DFT results

formula  case  functional  remark  segregation energy from the film's middle (negative if favorable) [eV per Ba]
unsupported 6-cation-layer (001) slab cleaved from ferroelectric o-HfO2 (Pca21)  c as the polar axis, (1×2) cell, adsorbates: 2 OH⁻ (positive face) and 2 H⁺ (negative face), defects per 52 Å² cell: 1 Ba_Hf and 1 V_O, dopant site: outermost cation layer at the positive polar face  r2SCAN on r2SCAN+rVV10 geometries  the same calculation in r2SCAN+rVV10 missed its lab check; the doped film is only metastable with the dopants in the middle; includes a lasting rearrangement of the host with the dopants in the middle  -2.461